Computed values

Crystal, Case, Theory, Remark, Result
O vacancy near the a-SiO2/monolayer-MoS2 interface, "interface 2, depth 5.5 Å into a-SiO2, 2 silicon neighbors", TASK, one site in one model; one charge is only metastable; not converged with the cell's size; the same calculation in HSE06 missed its lab check, "E(+2/+1) − Ev, 1L-MoS2 -0.21 eV; E(+2/0) − Ev, 1L-MoS2 -0.97 eV"
an O vacancy with added 2 H near the interface of amorphous HfO2 on monolayer MoS2, 1.1 Å into the amorphous HfO2 from interface 1, HSE06+D3(BJ), one site in one model; one charge is only metastable; the passivant doesn't stay bonded at the defect; the defect moves or rebonds away from this site; this method missed its lab check, "E(+4/+2) − Ev, 1L-MoS2 2.15 eV"